Calculated properties

Q: What does HSE03 give for a sheet of CuAlI4 (+1% biaxial strain in its plane)?
A: The ionization energy is 5.65 eV.

Q: What does HSE06@PBE give for a sheet of AlBAs2?
A: The ionization energy is 5.43 eV.